Calculations on SrLa2Mg3Pd6Hg3 [F222] with mBEEF (remark: doubtful: it includes the strain energy of another functional's geometry) yield an energy of mixing from SrMgPd2Hg and LaMgPd2Hg in the I-4m2 structure of 5.689 meV/atom.